First-principles data

## Y₁₁Zn₄Al₉ (No. 65)
r²SCAN results
smallest aluminum–aluminum separation d_min: 2.86 Å
first-neighbor distance r(Zn–Al): 2.86 Å
first-neighbor distance r(Y–Zn): 2.88 Å
first-neighbor distance r(Y–Al): 3.13 Å